{"compound": "K2AuCoO4", "space_group": "Pm", "method": "r2SCAN meta-GGA", "volume [Å³ per atom]": 18}
{"compound": "NiAs-type AlP", "space_group": "P63/mmc", "method": "DFT-LDA", "volume [Å³ per atom]": 16}
{"compound": "tetragonal MgZn2S3", "space_group": "I-4m2", "method": "vdW-DF3-opt1", "volume [Å³ per atom]": 20}
{"compound": "tetragonal AgCuTl2S4", "space_group": "I-42m", "system": "(001) plane strained biaxially by +3.6%", "method": "DFT-LDA", "volume [Å³ per atom]": 23}
{"compound": "trigonal TaPd2P2", "space_group": "P-3m1", "method": "r2SCAN meta-GGA", "volume [Å³ per atom]": 16}
{"compound": "cubic Ar", "space_group": "Pm-3n", "method": "r2SCAN+D3(BJ)", "remark": "doubtful: two programs disagree under rVV10", "volume [Å³ per atom]": 40}
{"compound": "ZrNbAs", "space_group": "I4/mmm", "system": "+0.8% biaxial strain in the (001) plane", "method": "HSE06 hybrid DFT", "volume [Å³ per atom]": 18}
{"compound": "orthorhombic Ni2Sn", "space_group": "Pmmn", "method": "AM05", "volume [Å³ per atom]": 14}
{"compound": "hexagonal ZrCuSi", "space_group": "P-6m2", "method": "r2SCAN meta-GGA", "volume [Å³ per atom]": 16}
{"compound": "NbMoCo6", "space_group": "P4/mmm", "method": "DFT (PBEsol)", "volume [Å³ per atom]": 11}
{"compound": "CaLaAg4", "space_group": "Imm2", "method": "HSE06 hybrid DFT", "volume [Å³ per atom]": 24}
{"compound": "tetragonal CuGa3As2Se2", "space_group": "P-4m2", "system": "pressure: 3 GPa", "method": "PET-MAD-S 1.6 (machine-learned potential)", "volume [Å³ per atom]": 21}
{"compound": "monoclinic AgAl3", "space_group": "P2/c", "method": "r2SCAN meta-GGA", "volume [Å³ per atom]": 16}
{"compound": "rhombohedral In5N3P2", "space_group": "R-3m", "method": "optPBE-vdW", "volume [Å³ per atom]": 16}
{"compound": "orthorhombic ZrRhNiCu", "space_group": "Pmmm", "system": "+3% axial strain in the [001] direction", "method": "HSE06 hybrid DFT", "volume [Å³ per atom]": 14}
{"compound": "rhombohedral In2Ga5P7", "space_group": "R3m", "method": "DFT (PBEsol)", "volume [Å³ per atom]": 22}